Computed values

According to revTPSS, Heusler MgNi2In (Fm-3m) has a magnetic moment of 0.00 Bohr magnetons per atom.

According to r²SCAN+rVV10, trigonal Cu4S3I (P3m1) has a magnetic moment of 0.00 Bohr magnetons per atom.

According to r2SCAN, monoclinic PaMoO5 (C2/c) has a magnetic moment of 0.00 Bohr magnetons per atom.

At the r2SCAN level, tetragonal Nb4VGe3 (I4/mcm) shows a magnetic moment of 0.00 Bohr magnetons per atom.

At the r2SCAN level, Ca3Au4Ga4 (Immm) shows a magnetic moment of 0.00 Bohr magnetons per atom.

According to r²SCAN+U, W7MoSi16O48 (C2) (remark: the magnetic order is undecided) has a magnetic moment of 0.22 Bohr magnetons per atom.

According to r²SCAN+rVV10, rhombohedral Cs2AgAl3F12 (R-3m) has a magnetic moment of 0.00 Bohr magnetons per atom.

According to r²SCAN+rVV10, rhombohedral Y2PI2 (R-3m) has a magnetic moment of 0.00 Bohr magnetons per atom.

At the r²SCAN+rVV10 level, YIn2Se4 (R-3m) shows a magnetic moment of 0.00 Bohr magnetons per atom.

According to r²SCAN+U, triclinic Ga7Ti8VF48 (P-1) (remark: the magnetic order is undecided) has a magnetic moment of 0.16 Bohr magnetons per atom.

According to HSEsol, tetragonal Al32Sb16P15N (I-4) has a magnetic moment of 0.00 Bohr magnetons per atom.

According to r2SCAN, cubic PbMn7O12 has a magnetic moment of 1.35 Bohr magnetons per atom.

At the r2SCAN level, tetragonal CaCdSi2P4 (I-4) shows a magnetic moment of 0.00 Bohr magnetons per atom.

At the r2SCAN level, orthorhombic CaAg5In7 (Imm2) shows a magnetic moment of 0.00 Bohr magnetons per atom.

According to r²SCAN+rVV10, monoclinic YSbS3 (P21/c) has a magnetic moment of 0.00 Bohr magnetons per atom.

At the r2SCAN level, monoclinic CrRh2Te4 (C2/m) shows a magnetic moment of 0.00 Bohr magnetons per atom.

At the r²SCAN+rVV10 level, monoclinic Bi3InSn2Se8 (C2/m) shows a magnetic moment of 0.00 Bohr magnetons per atom.

According to r2SCAN, Dy4Cu3Ga (Im-3m) (remark: 4f moments left out) has a magnetic moment of 0.00 Bohr magnetons per atom.

According to r²SCANh, cubic Sc4C3 (I-43d) has a magnetic moment of 0.00 Bohr magnetons per atom.

According to PBEsol, hexagonal Rh2BiSb (P-6m2) has a magnetic moment of 0.00 Bohr magnetons per atom.

According to r2SCAN, cubic Pt6CuGa (Fm-3m) has a magnetic moment of 0.00 Bohr magnetons per atom.

At the r2SCAN level, hexagonal Sc6FeAs2 (P-62m) shows a magnetic moment of 0.06 Bohr magnetons per atom.

At the r2SCAN level, ScRuGe2 (Pbam) shows a magnetic moment of 0.00 Bohr magnetons per atom.

At the r2SCAN level, orthorhombic Y16AlSi31 (Fmm2) shows a magnetic moment of 0.00 Bohr magnetons per atom.